Calculated properties

According to r²SCAN+rVV10//rev-vdW-DF2, the decomposition of surface-bound MoO2 to surface-bound MoO and O on Si-terminated Mo3Si(110) bearing an O precoverage of 11.8 per nm² (slab area 1.35 × 10⁻¹⁴ cm² per cell) (remark: the same calculation in rev-vdW-DF2 missed its lab check on clean surfaces' barriers; the layer has a lower arrangement that the search missed; the surface itself rearranges; the layer rearranges into a higher form than its reference, and a lower one may exist) has an energy of the transition state less that on the clean surface, both relative to the gas of 0.27 eV. At the optB88-vdW//rev-vdW-DF2 level, the reaction MoO2(acac)2* → MoO(acac)2* + O* on Mo(110) precovered with 9.1 CO per nm² (1.75 nm² cell, acac: acetylacetonate) (remark: the same calculation in rev-vdW-DF2 missed its lab check on clean surfaces' barriers; the barrier may be too high, as the path starts above the reactants' lowest state; it binds differently on the clean surface) shows an energy of the transition state less that on the clean surface, both relative to the gas of 2.46 eV. According to rev-vdW-DF2, the step HCOOH* → COOH* + H* on hfac-precovered Ir(111) (1.9 hfac/nm²) (1.61 nm² cell, hfac: hexafluoroacetylacetonate) (remark: this method missed its lab check on clean surfaces' barriers; the clean surface's cell may differ in width) has an energy of the transition state less that on the clean surface, both relative to the gas of 0.03 eV. According to optB88-vdW//rev-vdW-DF2, the reaction Ru(CO)4* → Ru(CO)3* + CO* on Ru/Si-terminated CsCl-type RuSi(110) precovered with 3.1 N(CH3)2 per nm² (slab area 0.97 × 10⁻¹⁴ cm² per cell) (remark: the same calculation in rev-vdW-DF2 missed its lab check on clean surfaces' barriers; the surface itself rearranges; the clean surface's value is doubtful) has an energy of the transition state less that on the clean surface, both relative to the gas of 0.31 eV. At the optB88-vdW//rev-vdW-DF2 level, the reaction H2O2* → 2 OH* on Rh(111) precovered with 1.9 (MeCp) per nm² (slab area 1.57 × 10⁻¹⁴ cm² per cell) (remark: the same calculation in rev-vdW-DF2 missed its lab check on clean surfaces' barriers; the clean surface's value is doubtful; the clean surface's cell may differ in width) shows an energy of the transition state less that on the clean surface, both relative to the gas of -0.12 eV. According to RPBE//rev-vdW-DF2, the reaction Sc(N(CH3)2)3* → Sc(CH3NCH2)(N(CH3)2)2* + H* on Al/Sc-terminated Al3Sc(111) precovered with 3.4 CH3CH(CH2)CH3 per nm² (2.03 nm² cell) (remark: it binds differently on the clean surface) has an energy of the transition state less that on the clean surface, both relative to the gas of 4.58 eV. At the rev-vdW-DF2 level, the surface reaction TaBr5_ad → TaBr4_ad + Br_ad on Al-terminated Al3Ta(110) in the presence of 17.2 coadsorbed H per nm² (slab area 1.4 × 10⁻¹⁴ cm² per cell) (remark: this method missed its lab check on clean surfaces' barriers; the saddle has no imaginary mode on a rigid slab; the surface itself rearranges; the layer rearranges into a higher form than its reference, and a lower one may exist; the search may have missed a lower arrangement of the layer; may include a further rebuilding of the surface; the saddle is mainly another motion than the bond's breaking; it binds differently on the clean surface) shows an energy of the transition state less that on the clean surface, both relative to the gas of 1.07 eV. According to r²SCAN+rVV10//rev-vdW-DF2, the reaction Ru(chd)(CO)3* → Ru(cyclo[CH2CHCHCHCHCH])(CO)3* + H* on Al-terminated RuAl(100) precovered with 16.1 H per nm² (1.61 nm² cell, chd: 1,3-cyclohexadiene) (remark: the same calculation in rev-vdW-DF2 missed its lab check on clean surfaces' barriers; it binds differently on the clean surface) has an energy of the transition state less that on the clean surface, both relative to the gas of -0.62 eV.